First-principles data

theta-Al2O3, interstitial Ta (Ta_i), in the lowest-energy configuration along its migration path / DD-r2SCAN (remark: a rival form or path lies close; the supercell may bias an open shell's anisotropy; not checked against measurements) / lowest principal value of the elastic dipole (positive if it expands the crystal) (charge +2, Fermi level at the valence band top) 24.3 eV / middle principal value of the elastic dipole (positive if it expands the crystal) (charge +2, Fermi level at the valence band top) 29.5 eV / highest principal value of the elastic dipole (positive if it expands the crystal) (charge +2, Fermi level at the valence band top) 38.6 eV
monoclinic HfO2 (P21/c), Al on Hf's site next to Ba on Hf's site, in its lowest form at each charge / DFT-HSE06 (remark: not checked against measurements) / lowest principal value of the elastic dipole (positive if it expands the crystal) (charge -3, Fermi level at the valence band top) 7.7 eV / middle principal value of the elastic dipole (positive if it expands the crystal) (charge -3, Fermi level at the valence band top) 15.0 eV / highest principal value of the elastic dipole (positive if it expands the crystal) (charge -3, Fermi level at the valence band top) 37.4 eV
wurtzite GaN (P63mc, no. 186), substitutional Si on the Ga site next to a vacancy on the Ga sublattice (Si_Ga–V_Ga), most stable geometry for each charge state / DFT-HSE06 (remark: not checked against measurements) / lowest principal value of the elastic dipole (positive if it expands the crystal) (charge -2, Fermi level at the valence band top) -5.0 eV / middle principal value of the elastic dipole (positive if it expands the crystal) (charge -2, Fermi level at the valence band top) -2.0 eV / highest principal value of the elastic dipole (positive if it expands the crystal) (charge -2, Fermi level at the valence band top) -1.1 eV
4H-SiC (P63mc, no. 186), substitutional Cl on the C site next to substitutional P on the C site (Cl_C–P_C), most stable geometry for each charge state / DFT-HSE06 (remark: not checked against measurements) / lowest principal value of the elastic dipole (positive if it expands the crystal) (charge 0) 34.3 eV / middle principal value of the elastic dipole (positive if it expands the crystal) (charge 0) 34.9 eV / highest principal value of the elastic dipole (positive if it expands the crystal) (charge 0) 43.4 eV